First-principles data

compound, symmetry, case, method, distance between H and its nearest neighbor Zn in the +1 charge state [Å], "distance of the H atom from the lattice site, charge +1 [Å]"
rhombohedral indium gallium zinc oxide, R3m, "O-site H, on the 3a site with 1 Ga + 3 Zn neighbours at a mean 1.98 Å", DD-RSH-CAM, 1.96, 0.38